Within N12, monoclinic LaY2Cu3O6 (space group C2/m) (remark: doubtful: it includes the strain energy of another functional's geometry) is found to have a ΔH_f of -2.34 eV per atom.
Within DFT-HSE06, cubic PtCoSi (space group F-43m) is found to have a bulk modulus of 224 GPa.
rhombohedral Mg3Cu4S5Se2 (space group R3m) was studied in DFT-PBEsol, where its lowest ω_opt(Γ) (< 0 if imaginary) equals 15.91 cm-1.
orthorhombic Sr2AuNi2 (space group Immm) was studied in DFT-PBEsol (remark: without LO-TO splitting), where its highest Γ-point phonon frequency equals 175 cm-1.